Computed values

hydroxylated wurtzite ZnO(0001) with a bridging OH density of 5.6 × 10¹⁴ cm⁻², surface Zn atom (bonded to 3 O, and to Cl of the adsorbate; 1.3 Å below the adsorbate-free surface's top heavy atom) beside reacted SiH2Cl2 (split into ClH2Si (on O) and Cl (on Zn)), at a coverage of 0.92/nm²; PBEsol ΔSCF on r²SCAN+rVV10 geometries (remark: its lab check passed, but had no case like this; the slab has an unscreened polarization field; the slab's own field lowers the top's lines by roughly 0.2 eV against the substrate's; its calibration, in a metal, may not carry over; other products may be lower); core-level Zn 2p3/2 binding energy (from the vacuum level of the adsorbate-free surface, calibrated to one measured line) 1024.37 eV